First-principles data

Al4AgZnAu4Sr2 in C2/m, No. 12
functional: r2SCAN+SOC
remark: doubtful: it includes the strain energy of another functional's geometry
energy of mixing from SrAu2AgAl2 and SrAu2ZnAl2 in the P-3m1 structure: -3.561 meV/atom